First-principles data

PdPt₂In₃ (P3̄m1, No. 164) by HSE06 -> bulk modulus 142 GPa
ScGaAl₂N₄ (P3m1, No. 156), under uniaxial strain of -1.5% in the [0001] direction by mBEEF -> volume per atom 11.5 A^3/atom
CsLiS (P-6m2) by MACE-MPA-0 (machine-learned potential) -> ΔH_f -1.11 eV atom⁻¹
TiSnTe₄ (P3m1, No. 156), at the lattice parameters of ZrSnTe₄ by HSE12+SOC -> calculated electronic band gap 0.00 eV
CdInGaSe₂Te₂ (C2, No. 5) by HSE06 -> calculated electronic band gap 1.76 eV
HgCuSTe (R3m, No. 160) by r2SCAN -> calculated density 7.061 g/cc, mean distance to the closest neighbouring atom 2.433 Å, a 4.011 Å, lattice parameter c 42.91 Å, average of the 4 shortest interatomic distances from the Cu site 2.445 Å
SrZrRhAl (F4̄3m, No. 216) by PBEsol -> lowest zone-centre optic mode frequency (negative when imaginary) 124.2 1/cm
InBiO2 (P63/mmc), -1.2% biaxial strain in the (11-20) plane by PET-OMat-S (machine-learned potential) (remark: without LO-TO splitting) -> top zone-centre optical mode 525 1/cm
MoN (P6₃/mmc, No. 194), under uniaxial strain of +1% in the [0001] direction by PBEsol -> mean density of states in a window of roughly ±0.2 eV centred on E_F 0.377 states/eV per atom, elastic strain energy 2.093 meV/atom, uniaxial stress (tension positive) 6.886 GPa
Bi₂Te₅ (C2/m, No. 12) by rVV10 (remark: without LO-TO splitting) -> top zone-centre optical mode 134 1/cm
HfZrSn₂S₈ (Cm, No. 8) by optB88-vdW (remark: doubtful: it includes the strain energy of another functional's geometry) -> energy relative to the composition-weighted average of ZrSnS₄ and HfSnS₄ in their P3m1 forms 0.495 meV/atom
Sc3TiBi2P2 (P3m1) by HSE06 -> volume per atom 21.2 A^3/atom
LaTiC (Pmmn, No. 59) by rev-vdW-DF2 (remark: doubtful: it includes the strain energy of another functional's geometry) -> ΔH_f -0.44 eV atom⁻¹
Zr2Pt2SnSi (R3m), on the lattice of Zr2Pt2GeSi by WC -> calculated electronic band gap 1.17 eV
Bi₄O₂S₂TeSe (Cm, No. 8) by r²SCAN+D3(BJ) -> calculated electronic band gap 0.95 eV
Ga₂Al₂As₃P (Cmm2, No. 35) by LDA -> volume per atom 21.8 A^3/atom
In2Al5As4P3 (R3m), -0.5% biaxial strain in the (0001) plane by vdW-DF-cx -> calculated electronic band gap 0.86 eV
KTlGeCl₅Br (Imm2, No. 44) by rSCAN -> conduction-band effective mass 0.46 m_e
Ba2YAlO5 (Imma) by HSE06 -> calculated minimum direct band gap 4.557 eV
SrPtP (P6̄m2, No. 187) by mBEEF -> ΔH_f -1.17 eV atom⁻¹
MgTiIrGa (F4̄3m, No. 216) by WC -> conduction-band effective mass 0.90 m_e
TaGe (I41md) by r2SCAN (remark: without LO-TO splitting) -> top zone-centre optical mode 256 1/cm
AuAgSn₄ (P4/mmm, No. 123) by r2SCAN -> volume per atom 25.4 A^3/atom
Li3CuCl4 (R3m) by AM05 -> calculated minimum direct band gap 1.838 eV
CaPbF6 (Fm-3m), at 4 GPa by LDA -> average ε_∞ 2.111, n_avg (long-wavelength limit, mean over directions) 1.453, extraordinary minus ordinary refractive index 0.000
In₅Ga₂P₅As₂ (R3m, No. 160), pressurized to 2 GPa by PET-OMat-S (machine-learned potential) (remark: without LO-TO splitting) -> top zone-centre optical mode 356 1/cm
ZrCo₂P₂ (P3̄m1, No. 164) by HSE06 -> elastic tensor component C33 322.1 GPa, elastic tensor component C44 116.0 GPa, ν (Hill average) 0.297, polycrystalline longitudinal sound velocity 6.995 km/s, v_t (polycrystal) 3.760 km/s, Debye characteristic temperature from elastic data 523.4 K
Zr₃S₃SeTe₂ (Cm, No. 8) by rVV10 -> calculated minimum direct band gap 0.406 eV
Cs₂CaCd₂Te₄ (C2/m, No. 12) by SOGGA11 -> ΔH_f -0.99 eV atom⁻¹
LaCoIrGe₂ (I4̄m2, No. 119) by PBEsol -> volume per atom 17.5 A^3/atom
Sn₃Pb₂Si₃ (P3m1, No. 156), (101̄0) biaxial strain, ε = +0.5% by PET-MAD-S 1.6+D3(BJ) (machine-learned potential) (remark: without LO-TO splitting) -> top zone-centre optical mode 330 1/cm
Na5F4Br (I4/m) by LDA -> ΔH_f -2.57 eV atom⁻¹